DFT results

r2SCAN predicts that MgCa2BaSi2O8 (space group P-3, #147) has an electron polaron coupling constant α of 2.52, a stabilisation energy of the electron polaron of 150 meV, an electron polaron effective mass of 0.71 m₀, a hole polaron coupling constant (Froehlich alpha) of 9.50 and an average LO phonon energy of 57 meV.
r2SCAN+rVV10 gives BiK3Se3 (space group P2_13, #198) (T = 300 K) a phonon frequency below which 50% of the heat is carried for a grain size of 100 nm of 23 cm^-1 and a phonon frequency below which 90% of the heat is carried for a grain size of 100 nm of 68 cm^-1.
r2SCAN gives ZrKS2 (space group R-3m, #166) a mean atomic volume of 22.5 A^3/atom.
r2SCAN predicts that SiPN3 (space group P21) (at 600 K) has a phonon frequency below which 50% of the heat is carried for a grain size of 100 nm of 182 cm^-1 and a phonon frequency below which 90% of the heat is carried for a grain size of 100 nm of 406 cm^-1.
r2SCAN+SOC predicts that hole carriers in YLa4N5 (space group I4, #79) (remark: The undoped crystal's own electrons and holes change the coefficient by 10 μV/K or more up to 10¹⁹ per cm³ at 600 K and up to 10²⁰ at 900 K, and the second set's often at heavier doping and lower temperature too. Those values, of which some even have their sign reversed, hang on the gap, and on giving electrons and holes the same relaxation time. r2SCAN usually makes a gap too narrow. HSE06 gives these bands a gap of 0.92 eV) has a (PF/τ)_max (300 K) of 21 ×10¹⁰ W/(m K² s), a (PF/τ)_max (600 K) of 48 ×10¹⁰ W/(m K² s) and a (PF/τ)_max (900 K) of 74 ×10¹⁰ W/(m K² s).
r2SCAN predicts that PtCu2Y2Ba3O10 (space group C2/m, #12) has a directionally averaged linear thermal expansion coefficient αL at 100 K of 6.2 ppm/°C, a directionally averaged linear thermal expansion coefficient αL at 200 K of 9.3 ppm/°C, a directionally averaged linear thermal expansion coefficient αL at 300 K of 10.6 ppm/°C, a directionally averaged linear thermal expansion coefficient αL at 400 K of 11.3 ppm/°C, a directionally averaged linear thermal expansion coefficient αL at 500 K of 11.6 ppm/°C and a directionally averaged linear thermal expansion coefficient αL at 700 K of 11.9 ppm/°C.
r2SCAN predicts that Zn2TaN3 (space group Cmc21) has a mass-specific isochoric heat capacity at 298 K of 0.320 J/(g K).
r2SCAN predicts that kotoite-type Cd3B2O6 has an energy above hull (E_hull) of 0.0 meV atom⁻¹, a cohesive energy per atom of 4.89 eV atom⁻¹ and a mass density of 5.83 g cm⁻³.